1. Mo$_3$Te$_2$S$_4$ [P3m1], free carriers (electrons): r²SCAN + SOC (remark: The undoped crystal's own electrons and holes change the coefficient by 10 μV/K or more up to 10²⁰ per cm³ at 300 K, up to 10²⁰ at 600 K and up to 10²¹ at 900 K, and the second set's often at heavier doping and lower temperature too. Those values, of which some even have their sign reversed, hang on the overlap, and on giving electrons and holes the same relaxation time. r2SCAN can close a real gap. HSE06 gives these bands no gap) Seebeck coefficient S at T = 600 K and doping concentration 1e+19 cm⁻³ -2 uV/K
2. La2Cu2O2SeS [P4mm], electrons: HSE06 + SOC Seebeck coefficient S at T = 600 K and doping concentration 1e+18 cm⁻³ -576 uV/K, Seebeck coefficient S at T = 600 K and doping concentration 1e+19 cm⁻³ -380 uV/K, Seebeck coefficient S at T = 600 K and doping concentration 1e+20 cm⁻³ -195 uV/K, Seebeck coefficient S at T = 600 K and doping concentration 1e+21 cm⁻³ -77 uV/K
3. Sr2Pd3P3 [Immm], holes: r²SCAN + SOC (remark: The undoped crystal's own electrons and holes change the coefficient by 10 μV/K or more up to 10²¹ per cm³ at 300 K, up to 10²¹ at 600 K and up to 10²¹ at 900 K, and the second set's often at heavier doping and lower temperature too. Those values, of which some even have their sign reversed, hang on the overlap, and on giving electrons and holes the same relaxation time. r2SCAN can close a real gap) Seebeck coefficient S at T = 600 K and doping concentration 1e+18 cm⁻³ -1 uV/K, Seebeck coefficient S at T = 600 K and doping concentration 1e+20 cm⁻³ 0 uV/K
4. SnSb$_2$Te$_4$ [R-3m], hole transport: r²SCAN + SOC (remark: The undoped crystal's own electrons and holes change the coefficient by 10 μV/K or more up to 10¹⁸ per cm³ at 300 K, up to 10¹⁹ at 600 K and up to 10²⁰ at 900 K, and the second set's often at heavier doping and lower temperature too. Those values hang on the gap, and on giving electrons and holes the same relaxation time. r2SCAN usually makes a gap too narrow. HSE06 gives these bands a gap of 0.12 eV) Seebeck coefficient S at T = 600 K and doping concentration 1e+18 cm⁻³ 119 uV/K, Seebeck coefficient S at T = 600 K and doping concentration 1e+19 cm⁻³ 242 uV/K, Seebeck coefficient S at T = 600 K and doping concentration 1e+20 cm⁻³ 197 uV/K, Seebeck coefficient S at T = 600 K and doping concentration 1e+21 cm⁻³ 67 uV/K
5. BaAl$_2$Ti$_2$O$_8$ (barium aluminum titanium oxide) [P-3], free carriers (electrons): HSE06 + SOC (remark: The electrons are so heavy that they may hop rather than move in bands, which the calculation assumes) Seebeck coefficient S at T = 600 K and doping concentration 1e+18 cm⁻³ -853 uV/K, Seebeck coefficient S at T = 600 K and doping concentration 1e+19 cm⁻³ -654 uV/K, Seebeck coefficient S at T = 600 K and doping concentration 1e+20 cm⁻³ -456 uV/K, Seebeck coefficient S at T = 600 K and doping concentration 1e+21 cm⁻³ -257 uV/K
6. Nb$_2$PdS$_5$ (niobium palladium sulfide) [C2/m], free carriers (electrons): r²SCAN + SOC (remark: The undoped crystal's own electrons and holes change the coefficient by 10 μV/K or more up to 10²⁰ per cm³ at 300 K, up to 10²¹ at 600 K and up to 10²¹ at 900 K, and the second set's often at heavier doping and lower temperature too. Those values, of which some even have their sign reversed, hang on the overlap, and on giving electrons and holes the same relaxation time. r2SCAN can close a real gap) Seebeck coefficient S at T = 600 K and doping concentration 1e+19 cm⁻³ -9 uV/K
7. CuAlHfS$_4$ (copper aluminum hafnium sulfide) [Imma], hole transport: HSE06 + SOC Seebeck coefficient S at T = 600 K and doping concentration 1e+18 cm⁻³ 652 uV/K, Seebeck coefficient S at T = 600 K and doping concentration 1e+19 cm⁻³ 454 uV/K, Seebeck coefficient S at T = 600 K and doping concentration 1e+20 cm⁻³ 265 uV/K, Seebeck coefficient S at T = 600 K and doping concentration 1e+21 cm⁻³ 101 uV/K
8. HfGeTe [P4/nmm], free carriers (electrons): r²SCAN + SOC (remark: The undoped crystal's own electrons and holes change the coefficient by 10 μV/K or more up to 10²¹ per cm³ at 300 K, up to 10²¹ at 600 K and up to 10²¹ at 900 K, and the second set's often at heavier doping and lower temperature too. Those values, of which some even have their sign reversed, hang on the overlap, and on giving electrons and holes the same relaxation time. r2SCAN can close a real gap. HSE06 gives these bands no gap) Seebeck coefficient S at T = 600 K and doping concentration 1e+20 cm⁻³ -4 uV/K